P42/mnm GeO2(100) on F-43m LiZnN(110) | r2SCAN+rVV10 with HSE06 band edges | valence band offset (GeO2 relative to LiZnN): -3.15 eV | conduction band offset (GeO2 relative to LiZnN): -1.30 eV
Fddd TiGe2(010) on Pm-3m PdCu3(111) | r2SCAN+rVV10 | ideal work of separation (W_sep): 2.85 J m⁻² | shortest interatomic distance across the interface: 2.32 Å | ΔΦ (TiGe2 relative to PdCu3): -0.285 eV
Ca2Si (001) covered by hexagonal CdSe (11-20) | r2SCAN+rVV10 with HSE06 band edges | valence band offset (CdSe relative to Ca2Si): -1.87 eV | conduction band offset (CdSe relative to Ca2Si): -1.09 eV
1T-TaS2/single-layer SnO | r2SCAN+rVV10 with HSE06 band edges (remark: this method failed a lab check: a barrier's change between two contacts, against spectra) | n-type SBH: 2.71 eV | p-type SBH: 1.28 eV
1L-PtTeS/1L-HfSeS | r2SCAN+rVV10 | interfacial binding energy (E_b): 14.3 meV/Å^2 | d_interlayer: 3.28 Å | interface dipole energy: 0.0920 eV
SrSn2As2 (0001)/NbGa3 (101) junction, lattice match 3 | r2SCAN+rVV10 | ideal work of separation (W_sep): 1.42 J m⁻² | shortest interatomic distance across the interface: 2.70 Å | ΔΦ (SrSn2As2 relative to NbGa3): -0.664 eV
I4/mcm CuAl2(101) on P63/mmc TaS2(0001) | r2SCAN+rVV10 | ideal work of separation (W_sep): 1.37 J m⁻² | shortest interatomic distance across the interface: 2.27 Å | ΔΦ (CuAl2 relative to TaS2): -1.44 eV
CuGa3As2Se2 in P-4m2 | DD-r2SCANH with spin-orbit coupling | DD-r²SCANH direct–fundamental gap difference E_g,dir − E_g: 0.00 eV
CuAl (11-2) on top of Ba2ZnN2 (110) | r2SCAN+rVV10 with HSE06 band edges (remark: this method failed a lab check: a barrier's change between two metals on one substrate) | n-type SBH: 0.0322 eV | p-type SBH: 1.15 eV
P21/m HfSe3(001) on P42/mnm TiO2(110) | r2SCAN+rVV10 | ideal work of separation (W_sep): 0.283 J m⁻² | shortest interatomic distance across the interface: 2.91 Å | interface dipole potential: -0.187 eV
β-(Al0.125Ga0.875)2O3/β-(In0.125Ga0.875)2O3 interface, pseudomorphic on β-(In0.125Ga0.875)2O3(010) | a dielectric-dependent hybrid with spin–orbit coupling (remark: this method failed a lab check: barrier for holes) | valence band offset (β-(Al0.125Ga0.875)2O3 relative to β-(In0.125Ga0.875)2O3): 0.104 eV
R-3m NaInS2(10-14) on Pnma LaLuO3(100) | r2SCAN+rVV10 with HSE06 band edges | valence band offset (NaInS2 relative to LaLuO3): 1.12 eV | conduction band offset (NaInS2 relative to LaLuO3): -2.63 eV
MoSe2 (0001)/MgF2 (101) junction | r2SCAN+rVV10 | ideal work of separation (W_sep): 0.278 J m⁻² | shortest interatomic distance across the interface: 3.10 Å | interface dipole potential: -0.0167 eV
SnO2 (110) covered by Ag (111) | r2SCAN+rVV10 | vertical distance across the interface: 1.83 Å
In0.1875Al0.3125Ga0.5N/AlGaN (6.25% Al) interface, pseudomorphic on GaN(10−10) | HSE06 with spin–orbit coupling | conduction band offset (Al0.0625Ga0.9375N relative to In0.1875Al0.3125Ga0.5N): 0.218 eV | computed bandgap of In0.1875Al0.3125Ga0.5N: 3.18 eV | computed bandgap of Al0.0625Ga0.9375N: 3.32 eV
ZrGe2 (021)/ScGe2 (021) junction | r2SCAN+rVV10 | ideal work of separation (W_sep): 2.76 J m⁻² | shortest interatomic distance across the interface: 2.55 Å | ΔΦ (ZrGe2 relative to ScGe2): 0.102 eV